DFT results

- rhombohedral bismuth telluride, Mn_i defect: r2SCAN+rVV10 Bader charge of the Mn atom (defect charge +2) 0.99 e